* Cl-covered Si(100)-p(2×1) with all dimers doubly occupied (one Cl per dimer Si), surface Cl atom (bonded to Ga of the adsorbate; 3.0 Å above the adsorbate-free surface's top heavy atom) beside reacted GaEt3 (split into C4H10ClGa (with Cl from the slab, with no bond to the surface) and C2H5 (on Si)), surface concentration Γ = 0.85 nm⁻²: r2SCAN ΔSCF on r2SCAN+rVV10 geometries (remark: its lab check passed, but had no case like this; other products may be lower) core-level Cl 2p3/2 binding energy (from the vacuum level of the adsorbate-free surface, calibrated to one measured line) 203.51 eV
* monoclinic hafnium(IV) oxide in P2₁/c, no. 14, complex of magnesium incorporated on the hafnium sublattice and interstitial hydrogen (Mg_Hf–Hᵢ), charge 0, spin 1/2, about C1 symmetry, nucleus: O with 2 Hf at 2.06 to 2.10 Å and 1 O at 2.34 Å, with the most spin: PBEsol on HSE06 geometries (remark: this charge is never the stable one) isotropic ¹⁷O hyperfine coupling a -25.2 MHz, axial ¹⁷O hyperfine coupling b (A∥ = a + 2b) -81.5 MHz, quadrupole coupling eQVzz/h of ¹⁷O -8.85 MHz, net spin on the atom (in its Voronoi cell) 0.538 electrons
* wz-GaN with a cation-site La concentration of 16.7%, film orientation (0001), +3% biaxial strain, single quasi-random Ga₄₀La₈N₄₈ supercell, mono-domain: r2SCAN+rVV10 clamped-ion piezoelectric constant e33 -0.84 C/m², internal-strain part of the piezoelectric constant e33 2.10 C/m², clamped-ion elastic constant C33 346 GPa
* the gas-phase ion-pair formation e⁻ + TeCl(OMe) → Te(OMe)⁺ + Cl⁻ + e⁻: ωB97M-V//ωB97X-D3(BJ) (remark: not checked against measurements) thermochemical threshold energy at 0 K 7.49 eV
* β-Si3N4(0001) with 6.0 NH2 and 6.0 NH per nm², band of the rock of CH3 bonded to Si (the highest in wavenumber of 3 such; 2 modes per cell) at the reacting site after the step N-H* + SiMe3Cl → N-SiMe2Cl* + CH4, 1.5 nm² cell: DFT (PBEsol) (remark: not checked against measurements; the product may have lower forms) infrared intensity (per cell, field normal to the surface) 5.3 km/mol
* additional F atom in a-Ti₃₅Al₁₅N₅₀, in one cell, at the highest saddle of the easiest endless path, with nearby atoms Al 1.82, Ti 2.06, Ti 2.26, Ti 2.30, Ti 2.49, Ti 2.60 Å away: r2SCAN meta-GGA (remark: a learned potential made the glass) imaginary vibrational frequency of F in the fixed host (lowest of three modes) 122 cm⁻¹, vibrational frequency of F in the fixed host (middle of three modes) 367 cm⁻¹, vibrational frequency of F in the fixed host (highest of three modes) 532 cm⁻¹
* gas-phase reaction TiCl(OMe)3 → TiCl(OMe)2 + OMe: ωB97M(2)//PBE0-D3(BJ) (remark: not checked against measurements) bond dissociation enthalpy at 298 K 394.4 kJ/mol
* wurtzite GaN with Mg on 16.7% of the cation sites and Ti on 16.7% of the cation sites, (0001) film at 0% biaxial strain, one quasi-random Ga32Mg8Ti8N48 cell: r2SCAN+rVV10 effective coordination number of Ga 3.9, mean bond length of Ga 1.947 Å, effective coordination number of Mg 3.9, mean bond length of Mg 2.053 Å, effective coordination number of Ti 3.9, mean bond length of Ti 1.924 Å
* Cu2O(100) with 5.6 bridging OH per nm² (a model of copper's native oxide), carrying the product of O-H* + RuO4 → O-RuO3(OH)*, reaction RuO3(OH)* + H2 → RuHO3* + H2O, in-plane cell area 1.43 nm², pressure of the gas 10 Pa: transition-state theory on rev-vdW-DF2//r2SCAN+rVV10 (remark: not checked against measurements; a higher saddle may lie on the way; a lower path may exist; a spin crossing wasn't calculated; its electronic state is in doubt; the precursor's own reaction is doubtful; with estimated vibrations) log10 of the net rate per site in s⁻¹, ignoring competing reactions (150 °C) -11.9, log10 of the net rate per site in s⁻¹, ignoring competing reactions (250 °C) -9.1, log10 of the net rate per site in s⁻¹, ignoring competing reactions (350 °C) -7.2, log10 of the net rate per site in s⁻¹, ignoring competing reactions (450 °C) -5.8
* amorphous In-Ga-Zn oxide (In:Ga:Zn = 1:1:4), Zn atom (bonded to 4 O; 2.80 Å from the defect) at an O vacancy holding one H (charge +1; as H on metal; the missing O was bonded to 4 Zn; nearest metals Zn at 1.9 Å, Zn at 2.1 Å, Zn at 2.4 Å, Zn at 2.8 Å and Zn at 2.9 Å): LAK on r2SCAN geometries (remark: such values missed their lab check; a learned potential made the glass) quadrupole coupling C_Q of ⁶⁷Zn 18.1 MHz
* amorphous-phase Al₂O₃, one N2 molecule, at the bottleneck of one cell, in a ring of 5 Al and 5 O atoms, centered 0.79 Å from the nearest atom of the unperturbed glass, shortest contact N–Al 2.18 Å: r2SCAN+rVV10 (remark: not checked against measurements; a learned potential made the glass; bonds of the glass change; for the intact gas, which may also react with the glass; a lower path may be missing) barrier to permeation (highest point of the easiest path through the glass, relative to the free gas) 5.24 eV, barrier to diffusion (highest point of the easiest path through the glass, relative to the lowest site) 4.34 eV, zero-point correction to the barrier to permeation 0.07 eV
* formation of SiH₃(CH₃) and SiF₃(OH) from SiF₃(CH₂SiH₃) and H₂O in aqueous solution, non-ionized species at 1 mol·L⁻¹ in pure water, solvent not modeled explicitly: ωB97M-V/SMD//B3LYP-D4 (remark: checked against only a few measurements) Gibbs energy of reaction at 25 °C -81.6 kJ/mol, electronic energy of reaction -67.6 kJ/mol
* decomposition of surface-bound MoOF₄ to surface-bound MoOF₃ and fluorine adatom on Mo(110): optB88-vdW//rev-vdW-DF2 (remark: the same calculation in rev-vdW-DF2 missed its lab check; it probably has a faster way to split) activation barrier from the adsorbed reactant 0.17 eV, energy of the transition state relative to the gas-phase reactant -3.53 eV
* Pt–Cl bond cleavage on electron attachment to gas-phase PtCl giving Cl⁻ and neutral Pt: B2GP-PLYP-D3(BJ)//ωB97X-D3(BJ) (remark: not checked against measurements; a ground state's spin is unsure) thermochemical threshold energy at 0 K -0.26 eV
* the gas-phase dissociative ionization e⁻ + ScI2 → ScI⁺ + I + 2 e⁻: CCSD(T)//ωB97X-D3(BJ) (remark: not checked against measurements) thermochemical threshold energy at 0 K 10.09 eV
* gaseous In(O2CH)3, name: tris(formato)indium: binary-encounter-Bethe (BEB) theory on Hartree-Fock orbitals with an ωB97M-V threshold (remark: not checked against measurements) peak total electron-impact ionization cross section 16.6 Å², electron energy at the peak of the ionization cross section 100 eV
* fluorosilicate glass (SiOF) with 7% F (modelled as Si36F8O68), reaction Si-F + HBr → Si-Br + HF of one molecule with one Si-F bond, at one 1.58 Å bond picked as typical, with the attacked Si bonded to F at 1.58, O at 1.60, O at 1.62 and O at 1.62 Å, and the leaving F to 1 Si: rev-vdW-DF2 on r2SCAN+rVV10 geometries (remark: barely checked against measurements; the glass is a bond-switching model; probably about 0.2 eV too low, to judge by coupled cluster on molecules) transition-state energy (relative to the free gas and the empty glass) 1.55 eV, activation barrier (from the molecule's lowest state beside the bond) 1.92 eV
* a free-standing (001) film of 10 cation layers cut from anatase (I41/amd) TiO2, bare: r2SCAN+rVV10 (remark: the same calculation in HSE06 missed its lab check; the k-mesh can miss a band edge) ionisation energy (from the bulk band edge, mean of both faces) 7.22 eV
* isolated Cu adatom on Cu(111) carrying one I atom per four surface atoms: r2SCAN+rVV10 (remark: not checked against measurements; the added element's arrangement is assumed) hopping diffusion barrier in the easiest direction 0.137 eV
* a-InGaO (In:Ga = 1:2), O atom (bonded to 1 In and 2 Ga; 3.69 Å from the defect) at an O vacancy holding one H (charge -1; as H on metal; the missing O was bonded to 2 In and 1 Ga; nearest metals Ga at 1.5 Å, In at 2.0 Å, In at 2.4 Å, Ga at 3.0 Å and Ga at 3.4 Å): r2SCAN meta-GGA (remark: such values missed their lab check; a learned potential made the glass; metals trap two of the electrons, and in HSE06 such forms are almost never as stable as charge +1) quadrupole coupling C_Q of ¹⁷O 4.67 MHz, field-gradient asymmetry η 0.51
* adsorbate-free Ir (111) facet, surface Ir atom (bonded to H and 9 Ir, and to B of the adsorbate; 0.1 Å above the adsorbate-free surface's top heavy atom; one of 3 alike) beside intact adsorbed BH3, surface concentration Γ = 0.98 nm⁻²: r2SCAN on r2SCAN+rVV10 geometries (remark: at best metastable, as a reacted form is lower) Bader charge of Ir (ground state) -0.05 e, Bader charge of Ir (with the core hole, counting its charge) -0.20 e
* α-germanium(II) telluride, silicon incorporated on the tellurium sublattice (Si_Te): DD-RSH-CAM (remark: a further charge may be stable; this method missed its lab check) highest stable charge 0.00 e, lowest stable charge -2 e
* one B atom filling a monovacancy 4.2 Å beneath the Ru(0001) surface: rev-vdW-DF2 (remark: this method missed its lab check on pure metals) substitution energy (B taken from gaseous BH3 minus 3/2 H2, Ru returned to solid Ru) 0.97 eV
* MgCl2(10-14), reaction Mg(NH3)* + 2 Cl* → Mg vacancy + MgCl2(NH3)(g) at a top Mg atom (originally bonded to 5 Cl), 1.56 nm² cell: rev-vdW-DF2//r2SCAN+rVV10 (remark: not checked against measurements) desorption energy of the etch product 2.91 eV